PET-OMat-S (machine-learned potential) predicts that Y3NTe3 [P-62m] has a formation energy of -1.43 eV per atom.
PBE+D3(BJ) gives Ba3CdF8 [Pm-3m] a formation energy of -3.45 eV per atom.
MS2 gives D03 Fe3Si (remark: doubtful: it includes the strain energy of another functional's geometry) a formation energy of -0.23 eV per atom. Measurements on Fe3Si (Fm-3m) find a formation enthalpy of -93.8 kJ/mol (298 K).
r²SCAN predicts that PbTeO3 [P21/m] (remark: doubtful: it includes the strain energy of another functional's geometry) has a formation energy of -1.23 eV per atom.
GGA-PBE predicts that Ba3Zr2O7 [I4/mmm] has a formation energy of -3.18 eV per atom.
SevenNet-l3i5 (machine-learned potential) gives Ba2SnTiO6 [Amm2] a formation energy of -2.65 eV per atom.
GGA-PBEsol predicts that Pd2NiSn [Pmmn] has a formation energy of -0.39 eV per atom.
PBE+D3 gives KSrLaTeO6 [F-43m] (remark: doubtful: it includes the strain energy of another functional's geometry) a formation energy of -1.95 eV per atom.